Computed values

* K2ZnSnTe4 (I-42m, #121): HSE06 calculated band-gap energy 1.28 eV
* BaZn (Pnma): r2SCAN resistivity ρ at 300 K 124.1 μΩ cm
* NaAuTe (P63/mmc), (11-20) surface: r2SCAN specific surface energy 0.25 J m-2
* neodymium oxytelluride (Nd2O2Te) (I4/mmm, #139): HSE06 electronic contribution to the dielectric constant 6.06, frequency of the softest optical mode at the Brillouin-zone center 66 1/cm, highest zone-centre phonon wavenumber with the longitudinal-optical (LO) correction 545 1/cm
* MgHgSe2 (I-42d): HSEsol total magnetic moment per atom 0.00 Bohr magnetons per atom
* LiNbO2 (P63/mmc): r2SCAN bulk modulus K 167 GPa
* Y3RuO6 (R-3, #148): r2SCAN ρ 5.92 g/cm³, cohesion energy 6.71 eV per atom
* PrInO3 (Pnma): r2SCAN+rVV10 (remark: 4f moments left out) total magnetic moment per atom 0.00 Bohr magnetons per atom
* Li2AgPS4 (Pmn21, #31): r2SCAN E_f -0.82 eV per atom
* Ti2TaC3 (P-3m1, #164): r2SCAN, from the optical spectrum intraband plasma frequency 5.45 eV
* β-lithium gallium oxide: derived from AMSET without the carriers' screening of phonons (r2SCAN's bands fitted to HSE06's, with spin-orbit coupling), and from the phonons' Boltzmann equation (r2SCAN+rVV10) peak p-type ZT at 600 K with the lattice thermal conductivity scaled from 300 K 0.0187
* Nb6RhPd (Pm-3): r2SCAN ρ 9.27 g/cm³, formation energy with respect to competing phases 14 meV atom⁻¹, cohesion energy 6.26 eV per atom, density of states at the Fermi level 0.82 per eV per atom
* Mg2B (P-3m1, #164): r2SCAN ρ 2.07 g/cm³, formation energy with respect to competing phases 22 meV atom⁻¹, density of states at the Fermi level 0.27 per eV per atom
* ZrPtGe (Pnma, #62): r2SCAN total magnetic moment per atom 0.00 Bohr magnetons per atom
* Na2ZnGeO4 (Pc, #7): Boltzmann equation in r2SCAN relative coherence contribution to the lattice thermal conductivity at 300 K (BTE, r2SCAN) 6.00 %, max/min LTC anisotropy at 300 K (DFT-r2SCAN + BTE) 1.48, κ_lat along the lowest-conductivity axis (T = 300 K, BTE, r²SCAN) 5.14 W/m-K, average phonon linewidth-to-frequency ratio at 300 K from the Boltzmann transport equation with r2SCAN 2.30 %, average κL (r2SCAN, 300 K) 6.4 W/m-K
* Ga4SnSb2Te (I-4, #82): r2SCAN total magnetic moment per atom 0.00 Bohr magnetons per atom